First-principles data

With r2SCAN, we obtain for rhombohedral Nb<sub>3</sub>IrRb<sub>2</sub>O<sub>12</sub> [R-3m] a ΔE<sub>f</sub> of -2.2 eV/atom.
Calculations on tetragonal Ga<sub>2</sub>AgLa<sub>3</sub> [P4/mmm] with r2SCAN yield a 450 nm reflectance of 57 %, a 550 nm reflectance of 62 %, a 633 nm reflectance of 62 % and a 650 nm reflectance of 62 %.
With r2SCAN, we obtain for triclinic AgK<sub>2</sub>ClF<sub>6</sub> [P-1] a hole mass m<sub>h</sub> at 8 degrees from [011] of 2.7 m_0 and a hole mass m<sub>h</sub> at 10 degrees from [01−1] of 18 m_0.
With r²SCAN+rVV10, we obtain for WMo2Te6 [P-6m2] an electric field gradient V<sub>zz</sub> at W of -19.9 ×10²¹ V/m², a W quadrupolar asymmetry parameter η<sub>Q</sub> of 0.00, an electric field gradient V<sub>zz</sub> at Mo of -7.02 ×10²¹ V/m², a Mo quadrupolar asymmetry parameter η<sub>Q</sub> of 0.00, a Mo quadrupolar coupling constant C<sub>Q</sub> (absolute value) of 3.74 MHz and a frequency of the uppermost Mo NQR line of 1.12 MHz.
Calculations on PuRh2Si2 [I4/mmm] with r2SCAN yield a number of 6d electrons per plutonium atom in filled states of 2.5, a band center ε_6d − E<sub>F</sub> of occupied Pu states of -3.49 eV, a number of 5f electrons per plutonium atom in filled states of 5.3, a band center ε_5f − E<sub>F</sub> of occupied Pu states of -1.00 eV, a number of 4d electrons per rhodium atom in filled states of 8.3 and a band center ε_4d − E<sub>F</sub> of occupied Rh states of -3.29 eV.
With r2SCAN, we obtain for rhombohedral W<sub>5</sub>Nb<sub>2</sub> [R-3m] an orbital-resolved DOS at E<sub>F</sub> for Nb 4d (eV⁻¹ per Nb atom) of 0.35 and an orbital-resolved DOS at E<sub>F</sub> for W 5d (eV⁻¹ per W atom) of 0.31.
Calculations on triclinic GaAuSb [P-1] with r2SCAN yield a number of 5s electrons per antimony atom in filled states of 1.8, a band center ε_5s − E<sub>F</sub> of occupied Sb states of -9.18 eV, a number of 5p electrons per antimony atom in filled states of 3.3 and a band center ε_5p − E<sub>F</sub> of occupied Sb states of -3.20 eV.
Calculations on hexagonal Ga<sub>3</sub>Zn<sub>6</sub>La<sub>2</sub> [P-62m] with r2SCAN yield a C<sub>11</sub> of 122 GPa, a C<sub>12</sub> of 54.3 GPa, a C<sub>13</sub> of 52.8 GPa, a C<sub>33</sub> of 104 GPa and a C<sub>44</sub> of 36.2 GPa.